Calculated properties

Compound & Symmetry & Method & Result \\
\hline
LiH$_{2}$PO$_{4}$ & Pna2$_{1}$ & r2SCAN meta-GGA & splitting of the top two valence bands 0.00 eV \\
KNiVO$_{4}$·H$_{2}$O & Pmn2$_{1}$ & HSE06 hybrid DFT & maximum magnitude of the atomic-sphere moment μ(Ni) 1.70 Bohr magnetons \\
Au2ZnBi & P21/m & r2SCAN meta-GGA & hyperbolic window width 0.00 eV; mean imaginary dielectric constant ε₂ due to interband transitions at wavelengths of 800 to 2500 nm 51 \\
NaU$_{3}$O$_{5}$S$_{3}$ & P$\bar{6}$2m & r2SCAN meta-GGA & n(S 3p) per atom summed over filled states 4.5; mean energy of the filled sulfur 3p states measured from the valence band edge -2.26 eV \\
Ra2LaPaO6 & C2/m & r2SCAN shifted to the HSE06 gap + SOC & n(0) 1.95; electronic contribution to the dielectric constant 3.80; real part of the complex refractive index at 589 nm 1.98; birefringence Δn at long wavelengths 0.015; refractive-index anisotropy at 589 nm 0.015; V-number 44 \\
Sr$_{3}$Cr$_{2}$HfO$_{9}$ & C2 & r2SCAN+U & average net Bader charge per Sr atom 1.63 e; average net Bader charge per Cr atom 2.10 e; average net Bader charge per Hf atom 2.63 e; average net Bader charge per O atom -1.30 e \\
RbBiCuBr$_{6}$ & P1 & r2SCAN+rVV10 & average volume per atom 34.8 A^3/atom \\
Lu$_{3}$SnC & Pm$\bar{3}$m & r2SCAN meta-GGA & first-neighbor distance r(Lu–C) 2.36 Å; first-neighbor distance r(Lu–Sn) 3.34 Å \\